DFT results

ordered Si₀.₅Ge₀.₅S₂ (No. 5)
functional: PBEsol+D3
calculated band gap: 2.71 eV

ScMnCu2 (P4/mmm)
functional: PBEsol
bulk modulus: 110 GPa

ordered Sn₀.₄₅Ge₀.₁₅Si₀.₄ (No. 5)
functional: HSE06
calculated smallest direct gap: 0.438 eV

CoLaGe (No. 129), -2.25% biaxial strain in the (001) plane
functional: PBEsol+DMFT
largest lasting moment of a d shell in the paramagnet: 0.329 μB
largest instantaneous moment of a d shell: 1.442 μB
mass enhancement of the quasiparticles: 1.556

Y2ScIrIn3Sn2 (Amm2)
functional: PBEsol
remark: without LO-TO splitting
highest zone-center phonon frequency: 197 cm-1

C₂H₈N₂ (No. 14)
functional: r2SCAN+D4
mean electron effective mass: 0.62 m_e

Ta4N5 (I4/m), -1% biaxial strain in the (100) plane
functional: PBEsol
volume: 10.9 Å³/atom

CuAs2PtO6 (R3)
functional: PBEsol
net magnetic moment: 0.10 μB/atom

TiAl3-type InPd₃ (No. 139), +3.6% shear strain between [100] and [001]
functional: r2SCAN
remark: doubtful: two programs disagree under PBEsol
refractive index at 193 nm: 1.354

CdMnSc₂C (No. 123)
functional: r2SCAN
remark: not the ground state; doubtful
lowest optical phonon at the zone centre (negative if imaginary): 97.11 cm⁻¹

ErPdAs2 (P4/nmm)
functional: PBEsol
remark: not the ground state
density: 9.452 g/cm³
mean distance to the nearest neighbour: 2.720 Å
lattice constant a: 3.978 Å
lattice constant c: 9.405 Å
mean distance from the Er site to its 12 nearest neighbours: 3.037 Å

Pd4AuAgSn4 (Pm)
functional: LDA
remark: doubtful: it includes the strain energy of another functional's geometry
formation energy: -0.39 eV/atom